DFT results

Crystal	Symmetry	Case	Functional	Remark	Result
Ca4Zn3In	I4/mmm	(100) facet, 7.8 Å film	GGA-PBEsol	-	mean density of states in a window of roughly ±0.2 eV centred on EF 0.864 states/eV per atom
Hf3RhS6	R-3	(11-20) surface, 9.1 Å film	HSE03	-	mean density of states in a window of roughly ±0.2 eV centred on EF 0.241 states/eV per atom
RaI4	P-1	(100) facet, 5.8 Å film	r2SCAN meta-GGA	-	electron affinity χ 4.3 eV
LuAuAl	P31m	neutral Lu vacancy, 27-atom cell, from the pure elements	PET-OMat-S (machine-learned potential)	-	energy of formation 2.8 eV
FrScSe2	P63/mmc	P substitutional on Se (P(Se)), 1 in 16	mTASK	-	cell spin magnetic moment 1 μ_B; largest atomic spin magnetic moment 0.329 μ_B
SrI2	R-3m	two-dimensional crystal, 2 layers	r²SCAN+D3(BJ)	-	electron affinity χ 2.6 eV
GeSi5C5Sn	P3	-	CAM-B3LYP	-	calculated largest gap near EF 5.516 eV; calculated electronic gap between occupied and empty levels 5.516 eV
V5Ir	Cmmm	(100) facet, 6.4 Å film	r2SCAN meta-GGA	-	average nearest-neighbour interatomic distance 2.507 Å; geometric slab thickness excluding atomic radii 4.357 Å; minimum atomic pair distance r_min 2.463 Å
SrMgPdZn	R3m	Ca substitutional on Sr (Ca(Sr)), 1 in 13	DFT-LDA	doubtful: it includes the strain energy of another functional's geometry	energy of substitution 0.0 eV
NiCuAl2	Fm-3m	(110) surface, 8.2 Å film	r2SCAN meta-GGA	-	E_surf 1.4 J/m²
CrB4	Immm	-	AM05	-	calculated energy gap 0.0 eV
BaAg2GeS4	I222	(001) surface, 11.9 Å film	mTASK	-	calculated direct gap Eg,dir 2.514 eV